According to PBEsol+D3, Zn₂HgSSe₂ in P3m1 has an incompressibility of 66 GPa.